[scalar-relativistic CCSD(T)] isolated Br⁰–Bi⁰ atom pair, pair energy minus the sum of the isolated-atom energies, lowest state found (remark: not checked against measurements; lacks spin-orbit coupling, which matters here): interaction potential at an internuclear distance of 1.8 Å = 8.538 eV, interaction potential at an internuclear distance of 2 Å = 1.904 eV, interaction potential at an internuclear distance of 2.2 Å = -1.067 eV, interaction potential at an internuclear distance of 2.4 Å = -2.212 eV
[transition-state theory on RPBE//r2SCAN+rVV10] Si₀.₅Ge₀.₅(100)(2×1) with one H per dimer atom, etch step H2O2(g) → H2O (near the surface, with no covalent bond to it) + O (on its neighbour Si and a further Si), with the surface's Si-Si parted (the first reaction of H2O2 near the Ge-Si back bond of (*Si)2(*SiH)GeH), at a site where one Si atom starts bonded to Si at 2.35, Ge at 2.38, Ge at 2.40, Ge at 2.41 Å, 1.22 nm² cell (remark: r2SCAN+rVV10 missed its lab check on barriers; another bond may react more easily; one random arrangement of the alloy): log10 of the rate per empty site in s⁻¹ for gas-phase reactant at 1 Torr crossing the barrier at 25 °C = -12.0, log10 of the rate per empty site in s⁻¹ for gas-phase reactant at 1 Torr crossing the barrier at 250 °C = -5.8, log10 of the rate per empty site in s⁻¹ for gas-phase reactant at 1 Torr crossing the barrier at 600 °C = -2.3
[r2SCAN] Ti on Hf's site in a stack of amorphous HfO2 and amorphous SiO2 between TiN(001) electrodes with 1.7 more O per nm², 2.1 Å from the electrode surface plane at interface 1 (a-HfO₂), coordinated by 1 N + 6 O, 8.6×10¹³ cm⁻² (remark: one site in one model): ΔN_Bader of the electrode due to the defect (positive for electrons gained) = -0.20, nearest-neighbor distance of the Ti atom, to O = 1.92 Å, net atomic charge of Ti from Bader analysis = 2.14 e
[RPBE] B20 CoSi, point defect Ru_Co (remark: not checked against measurements): Ω_rel = 5.7 Å3, solute local moment = 0.0 μB, ΔM_tot (defective minus pristine cell) = 0.0 μB, dE_f/dε for biaxial strain in the (001) plane, tension positive = -89 meV/%, formation energy change per unit tensile strain under [100] uniaxial stress = -32 meV/%
[HSE06 on r2SCAN+rVV10 geometries] vacuum-separated HfO₂ (001) slab containing 4 cation layers and constructed from the monoclinic structure (space group P21/c), each surface carrying 2 added H₂O per 26 Å² (remark: not checked against measurements; sensitive to the arrangement of H): absolute vacuum-level difference between the two surfaces = 0.01 eV, ionisation energy change ΔIE from the bare film (bulk band-edge reference, two-face average) = -1.53 eV
[r2SCAN] S substituting for Sc at the coincidence interface of Al3Sc(111) with Ta-terminated WC-type TaN(0001), one solute atom per 0.87 nm², matched at 1:4 surface cells, rotated by 0°, TaN strained by -1.6% and -1.6% (remark: this method missed its lab check; an idealized interface, with no sites tried inside the TaN; the host has moments that may be an artifact; the conductor would break within itself first): Rice-Wang change in cleavage work per impurity atom (negative when embrittling), impurity left on the TaN side of the cleaved interface = -2.56 eV, change in interfacial work of separation ΔW_sep per area, solute on the TaN side after fracture = -0.47 J m⁻²
[transition-state theory on ωB97M-V//r2SCAN+rVV10] (101) surface of α-cristobalite SiO₂ with 4.9 single Si-OH groups per nm², RuO4 adsorbed, 10 Pa gas pressure, 1.63 nm² cell (remark: not checked against measurements): log10(θ) at adsorption-desorption equilibrium for the intact molecule, 250 °C, reactions ignored = -7.9
[HSE06] bixbyite In₂O₃ [Ia-3, no. 206], point defect Ni_In, 6-fold O-coordinated In site, mean distance 2.18 Å, total magnetic moment 0 μB for q = +1 and 1 μB for q = 0 (remark: a lower electronic state was found; such energies were too low in their lab check): vertical transition energy for radiative electron capture, initial charge state +1 = 0.48 eV, vertical photoionisation energy for electron release from charge state 0 = 2.60 eV